Simulation summary

When NaCl-type NpN is calculated with PET-OMat-S (machine-learned potential), the cell volume per atom is 14 Å3/atom.

When Y2InN (Cmcm, No. 63) is calculated with GGA-PBEsol, the cell volume per atom is 20 Å3/atom.

We ran MACE-MPA-0 (machine-learned potential) on Y2IrGa3 (P63/mmc, No. 194) and found that its cell volume per atom is 19 Å3/atom.

When In2AsSb (P4/nmm, No. 129) is calculated with PET-MAD-S 1.6 (machine-learned potential), the cell volume per atom is 26 Å3/atom.

We ran HSE06 hybrid DFT on KNa3Cu4S4 (C2/m, No. 12) and found that its cell volume per atom is 19 Å3/atom.

When PbCd3Se2Te2 (Pmm2, No. 25) is calculated with GGA-PBEsol, the cell volume per atom is 34 Å3/atom.

When Ag2PdCd (P4/mmm) is calculated with r2SCAN meta-GGA, the cell volume per atom is 17 Å3/atom.

We ran HSE06 hybrid DFT on Y2InGaAl3N7 (Cm) and found that its cell volume per atom is 13 Å3/atom.

When Mg2Pd4AuBi (R-3m, No. 166) is calculated with PET-OMat-S (machine-learned potential), the cell volume per atom is 18 Å3/atom.

We ran MACE-MPA-0 (machine-learned potential) on Th2NBiO (I-4m2, No. 119) and found that its cell volume per atom is 22 Å3/atom.

When Sn3As2S6 (P-3, No. 147) is calculated with r2SCAN meta-GGA, the cell volume per atom is 26 Å3/atom.

When Na4Se3S (P3m1, No. 156) is calculated with GGA-PBEsol, the cell volume per atom is 24 Å3/atom.